AgCd2Fe (space group P4/mmm) was studied in PBEsol+DMFT, where its theoretical energy band gap equals 0.00 eV.
Zn4S3Se (space group P3m1) was studied in hybrid DFT (HSE06), where its theoretical energy band gap equals 2.76 eV.
Within DFT (LDA), MoSTe (space group R3m) (+2% biaxial strain in the (0001) plane) is found to have a theoretical energy band gap of 0.28 eV.
Within hybrid DFT (HSE06), Mo2YLa5O12 (space group P1) (remark: not the ground state) is found to have a theoretical energy band gap of 2.53 eV.
Within hybrid DFT (HSE06), SnPt5 (space group C2/m) is found to have a theoretical energy band gap of 0.00 eV.
Measurements on SnS2 (CdI2 type, berndtite, P-3m1) find a band gap of 2.2 eV. SnS2 (space group Pbcn) was studied in hybrid DFT (HSE06), where its theoretical energy band gap equals 0.00 eV.
In experiments on AlSb (F-43m), the band gap is 1.62 eV (300 K). AlSb (space group P42/mnm) was studied in GW (G0W0 from LDA), where its theoretical energy band gap equals 1.14 eV.
Within evGW0@r2SCAN, Sn2CaSr3O8 (space group Pm) is found to have a theoretical energy band gap of 4.57 eV.